Simulation summary

* MgSc2O4 (I4/mmm): r²SCAN electron effective mass 0.83 m_e
* GaTe, sheet, +0.75% biaxial strain in its plane: GGA-PBE lowest optical phonon frequency at Γ (imaginary shown as negative) 43.30 cm-1
* tin sulfide SnS2 (I-42d): GGA-PBE average volume per atom 31 Å³/atom
* CsRbSn2I6 (P4/mmm): PET-OMat-S (machine-learned potential) (remark: without LO-TO splitting) highest phonon wavenumber at q = 0 (without LO–TO splitting) 110 cm-1
* W3MoO8 (P-6m2): rVV10 incompressibility 110 GPa
* Ni3CoGe2Si2 (Pm): GGA-PBEsol enthalpy of formation -0.5 eV/atom
* Ta2Cu (P4/mmm): PW91 DOS within ~0.2 eV of EF 0.625 states/eV per atom, mean Fermi speed 4.522 10⁵ m/s, isotropic shear modulus μ (Hill approximation) 51.27 GPa, Hill-averaged Young's modulus 140.2 GPa, elastic tensor component C11 249.1 GPa, elastic tensor component C12 141.3 GPa
* ZrSiTe (P4/nmm), +0.5% biaxial strain in the (100) plane: PBE+D3(BJ) lowest optical phonon frequency at Γ (imaginary shown as negative) 89.60 cm-1
* InBN2 (P-6m2): r2SCAN+rVV10 average volume per atom 14 Å³/atom
* cubic Laves phase Ni2Hf: vdW-DF-cx lowest optical phonon frequency at Γ (imaginary shown as negative) 75.56 cm-1
* gallium aluminum arsenide GaAl2As3 (P3m1): GGA-PBEsol isotropic shear modulus μ (Hill approximation) 40.56 GPa, Hill-averaged Young's modulus 102.3 GPa, ν_VRH 0.261, empirical Vickers hardness estimate 6.125 GPa, polycrystalline longitudinal sound velocity 5.452 km/s
* barium aluminum zirconium oxide BaAl2ZrO6 (P4/mmm): MACE-MPA-0 (machine-learned potential) elastic tensor component C44 125.8 GPa, ν_VRH 0.241, polycrystalline longitudinal sound velocity 7.459 km/s, speed of sound (shear waves, polycrystal) 4.356 km/s, θD^el 649.1 K
* Nb2Zr4CN5 (P-3m1): MS2 (remark: doubtful: it includes the strain energy of another functional's geometry) enthalpy of formation -1.4 eV/atom
* ScInN2 (R-3m): GGA-PBEsol (remark: doubtful: it includes the strain energy of another functional's geometry) enthalpy of formation -0.9 eV/atom
* ordered Ta0.5Nb0.5P (Pm): PET-OMAD-S (machine-learned potential) lowest optical phonon frequency at Γ (imaginary shown as negative) 18.41 cm-1
* HfZrGe2O8 (C2/m): GW (G0W0 from PBE) computed bandgap energy 3.0 eV
* Mg3NAs (Pnma): GGA-PBEsol enthalpy of formation -0.8 eV/atom
* ordered NaTa0.5Nb0.5O3 (P4/mmm), -1.5% biaxial strain in the (001) plane: GGA-PBEsol (remark: doubtful) harmonic mean of the directional hole effective masses 1.609 m_e
* magnesium cadmium cobalt oxide MgCd2CoO4 (Cm), -1.5% uniaxial strain along [001]: MACE-MPA-0 (machine-learned potential) energy difference ΔE with respect to the unstrained lattice 0.953 meV atom⁻¹, applied uniaxial stress (σ > 0 for tension) -1.353 GPa
* copper aluminum telluride CuAlTe2 (P3m1), -0.5% biaxial strain in the (0001) plane: GGA-PBEsol energy difference ΔE with respect to the unstrained lattice 0.528 meV atom⁻¹, average in-plane stress (σxx + σyy)/2 (tensile > 0) -0.572 GPa
* BiCuCoSn intermetallic (P3m1): PET-OMat-S (machine-learned potential) lowest optical phonon frequency at Γ (imaginary shown as negative) 106.0 cm-1
* fcc Pd: PET-MAD-S 1.6 (machine-learned potential) incompressibility 174 GPa; vs lab value: bulk modulus = 180 GPa (fcc)
* Sc2PbSnO6 (Pmm2): SevenNet-l3i5 (machine-learned potential) lowest optical phonon frequency at Γ (imaginary shown as negative) -220.4 cm-1
* Sr2ZrRuO6 (P4/mmm): GGA-PBEsol (remark: not the ground state) density of states at the Fermi energy 0.409 states/eV per atom, spin polarization near EF 12.55 %, highest spin moment of any atom 0.511 μB